Within DFT-PBEsol, the (11-20) face of CsBrF6 (No. 148) (film thickness 8.0 Å) is found to have a mean distance to the nearest neighbour of 2.028 Å, a distance between the film's outermost nuclei of 7.019 Å and a shortest distance between two atoms of 1.852 Å. Within DFT-PBEsol, a neutral vacant nitrogen site (Va_N) (site 1 of 6) in InGa3Al2N6 (indium gallium aluminum nitride) (No. 156) (36-atom host supercell, chemical potentials taken from the elemental phases) is found to have a defect formation energy of 1.18 eV. Within DFT-PBEsol, Ga4AlP2As3 (No. 160) is found to have a volume of 21.7 Å³ per atom. The (001) surface of CoP (Pnma) (8.2 Å film) was studied in DFT-PBEsol, where its mean distance to the nearest neighbour equals 2.177 Å, its distance between the film's outermost nuclei equals 7.287 Å and its shortest distance between two atoms equals 2.149 Å. Si substituting for P in cristobalite-type BPO4 (I-4) (1 in 5) was studied in DFT-PBE, where its net spin moment of the cell equals 1 μB and its largest spin moment on one atom equals 0.169 μB. The (0001) surface of W4Mo (R-3m) (18.2 Å film) was studied in AM05 (remark: doubtful: it includes the strain energy of another functional's geometry), where its surface energy equals 4.07 J/m². A neutral vacant aluminum site (Va_Al) in In2AlP2As (No. 164) (24-atom host supercell, chemical potentials taken from the elemental phases) was studied in DFT (LDA), where its defect formation energy equals 2.59 eV. Within DFT-r2SCAN, cubic perovskite CsPbCl3 is found to have an energy of formation of -1.75 eV per atom. A neutral Al vacancy in MgZnAl4O8 (F-43m) (28-atom cell) was studied in PBE+D3, where its net spin moment of the cell equals 3 μB and its largest spin moment on one atom equals 0.401 μB. A neutral tellurium-on-gallium antisite (Te_Ga) (site 2 of 3) in a sheet of GaTe (gallium telluride) (36-atom host supercell) was studied in DFT-PBEsol, where its theoretical widest gap near the Fermi level equals 0.492 eV and its theoretical gap between filled and empty levels equals 0.218 eV. V3TaNb2C6 (vanadium tantalum niobium carbide) (No. 174) was studied in DFT-PBEsol, where its volume equals 11.0 Å³ per atom. Si6Ge3CSn2 (P1) was studied in DFT-r2SCAN, where its theoretical gap between filled and empty levels equals 0.000 eV.